formula  symmetry  theory  result
ZrMoSi  Pmmn  r2SCAN  principal EFG component V$_{zz}$ at the Zr site 5.08 ×10²¹ V/m²; Zr quadrupolar asymmetry parameter η$_{Q}$ 0.56; Zr quadrupolar coupling magnitude 21.6 MHz; highest-frequency Zr NQR line 6.15 MHz; principal EFG component V$_{zz}$ at the Mo site -5.74 ×10²¹ V/m²; Mo quadrupolar asymmetry parameter η$_{Q}$ 0.50
RaMgPH  P3m1  r2SCAN  principal EFG component V$_{zz}$ at the Ra site 11.6 ×10²¹ V/m²; Ra quadrupolar asymmetry parameter η$_{Q}$ 0.00; principal EFG component V$_{zz}$ at the Mg site 0.66 ×10²¹ V/m²; Mg quadrupolar asymmetry parameter η$_{Q}$ 0.00; Mg quadrupolar coupling magnitude 3.18 MHz; highest-frequency Mg NQR line 0.954 MHz
monoclinic AuCuTe$_{2}$  C2/m  r2SCAN+rVV10  principal EFG component V$_{zz}$ at the Cu site 1.20 ×10²¹ V/m²; Cu quadrupolar asymmetry parameter η$_{Q}$ 0.80; Cu quadrupolar coupling magnitude 6.37 MHz; highest-frequency Cu NQR line 3.51 MHz; principal EFG component V$_{zz}$ at the Te site 20.2 ×10²¹ V/m²; Te quadrupolar asymmetry parameter η$_{Q}$ 0.00
triclinic Br$_{8}$Na$_{2}$NbRb  P$\bar{1}$  r2SCAN+rVV10  principal EFG component V$_{zz}$ at the Rb site -4.37 ×10²¹ V/m²; Rb quadrupolar asymmetry parameter η$_{Q}$ 0.81; Rb quadrupolar coupling magnitude 14.1 MHz; highest-frequency Rb NQR line 7.79 MHz; principal EFG component V$_{zz}$ at the Na site 1.18 ×10²¹ V/m²; Na quadrupolar asymmetry parameter η$_{Q}$ 0.57
CaPd2Zn2  I4/mmm  r2SCAN  principal EFG component V$_{zz}$ at the Ca site 0.95 ×10²¹ V/m²; Ca quadrupolar asymmetry parameter η$_{Q}$ 0.00; Ca quadrupolar coupling magnitude 0.935 MHz; highest-frequency Ca NQR line 0.200 MHz
BaCaHgBi2  Cmc21  r2SCAN+rVV10  principal EFG component V$_{zz}$ at the Ba site 2.05 ×10²¹ V/m²; Ba quadrupolar asymmetry parameter η$_{Q}$ 0.49; Ba quadrupolar coupling magnitude 11.7 MHz; highest-frequency Ba NQR line 6.07 MHz; principal EFG component V$_{zz}$ at the Ca site 0.98 ×10²¹ V/m²; Ca quadrupolar asymmetry parameter η$_{Q}$ 0.28
K2LiCrCl6  P-3m1  r2SCAN+U+rVV10  principal EFG component V$_{zz}$ at the K site 0.71 ×10²¹ V/m²; K quadrupolar asymmetry parameter η$_{Q}$ 0.00; K quadrupolar coupling magnitude 1.04 MHz; highest-frequency K NQR line 0.521 MHz; principal EFG component V$_{zz}$ at the Li site 0.043 ×10²¹ V/m²; Li quadrupolar asymmetry parameter η$_{Q}$ 0.00
Y3Mg3RhCuGa  P-6  r2SCAN  principal EFG component V$_{zz}$ at the Rh site 11.0 ×10²¹ V/m²; Rh quadrupolar asymmetry parameter η$_{Q}$ 0.00; principal EFG component V$_{zz}$ at the Cu site 1.82 ×10²¹ V/m²; Cu quadrupolar asymmetry parameter η$_{Q}$ 0.00; Cu quadrupolar coupling magnitude 9.70 MHz; highest-frequency Cu NQR line 4.85 MHz
rhombohedral NaO$_{6}$RhSr$_{3}$  R$\bar{3}$c  r2SCAN  principal EFG component V$_{zz}$ at the Na site -1.61 ×10²¹ V/m²; Na quadrupolar asymmetry parameter η$_{Q}$ 0.16; Na quadrupolar coupling magnitude 4.05 MHz; highest-frequency Na NQR line 2.03 MHz; principal EFG component V$_{zz}$ at the Sr site -6.71 ×10²¹ V/m²; Sr quadrupolar asymmetry parameter η$_{Q}$ 0.39
tetragonal Al$_{2}$Ga$_{8}$Zn  P4/mmm  r2SCAN  principal EFG component V$_{zz}$ at the Zn site 1.55 ×10²¹ V/m²; Zn quadrupolar asymmetry parameter η$_{Q}$ 0.00; Zn quadrupolar coupling magnitude 4.56 MHz; highest-frequency Zn NQR line 1.37 MHz; principal EFG component V$_{zz}$ at the Al site 0.07 ×10²¹ V/m²; Al quadrupolar asymmetry parameter η$_{Q}$ 0.00
monoclinic CFe$_{2}$Ge$_{2}$ScZr  Cm  r2SCAN  principal EFG component V$_{zz}$ at the Sc site 1.34 ×10²¹ V/m²; Sc quadrupolar asymmetry parameter η$_{Q}$ 0.74; Sc quadrupolar coupling magnitude 7.15 MHz; highest-frequency Sc NQR line 1.44 MHz; principal EFG component V$_{zz}$ at the Zr site 3.40 ×10²¹ V/m²; Zr quadrupolar asymmetry parameter η$_{Q}$ 0.94
orthorhombic Ge$_{3}$PdSr$_{2}$  Fmmm  r2SCAN  principal EFG component V$_{zz}$ at the Pd site 11.6 ×10²¹ V/m²; Pd quadrupolar asymmetry parameter η$_{Q}$ 0.03; Pd quadrupolar coupling magnitude 186 MHz; highest-frequency Pd NQR line 55.7 MHz
Y2PdZn7  P-4m2  r2SCAN  principal EFG component V$_{zz}$ at the Y site 2.98 ×10²¹ V/m²; Y quadrupolar asymmetry parameter η$_{Q}$ 0.18; principal EFG component V$_{zz}$ at the Pd site -5.08 ×10²¹ V/m²; Pd quadrupolar asymmetry parameter η$_{Q}$ 0.00; Pd quadrupolar coupling magnitude 81.0 MHz; highest-frequency Pd NQR line 24.3 MHz
orthorhombic Al$_{3}$Cu$_{2}$Sr  Cmcm  r2SCAN  principal EFG component V$_{zz}$ at the Sr site -3.10 ×10²¹ V/m²; Sr quadrupolar asymmetry parameter η$_{Q}$ 0.73; Sr quadrupolar coupling magnitude 22.9 MHz; highest-frequency Sr NQR line 3.64 MHz; principal EFG component V$_{zz}$ at the Cu site -1.89 ×10²¹ V/m²; Cu quadrupolar asymmetry parameter η$_{Q}$ 0.47
tetragonal Fe$_{2}$ScSi$_{2}$  I4/mmm  r2SCAN  principal EFG component V$_{zz}$ at the Si site 0.33 ×10²¹ V/m²; Si quadrupolar asymmetry parameter η$_{Q}$ 0.00
L10 IrV  P4/mmm  r2SCAN  principal EFG component V$_{zz}$ at the V site 0.79 ×10²¹ V/m²; V quadrupolar asymmetry parameter η$_{Q}$ 0.31; V quadrupolar coupling magnitude 0.993 MHz; highest-frequency V NQR line 0.211 MHz